Simulation summary

Within PBE0@PBE, K2 Nb1 O6 Ta1 in R3m, no. 160 (-3% (112̄0) biaxial strain) is found to have a theoretical smallest direct gap of 4.605 eV.
Within BLYP, a sheet of SnS (-0.75% biaxial strain in its plane) is found to have a theoretical smallest direct gap of 1.415 eV.
F2 N2 Ta1 Y1 in P4̄m2, no. 115 was studied in GW (G0W0@PBE), where its theoretical smallest direct gap equals 3.333 eV.
As1 Ga4 P2 Sb1 in Pmm2, no. 25 (+2% (100) biaxial strain) was studied in r2SCAN0, where its theoretical smallest direct gap equals 1.559 eV.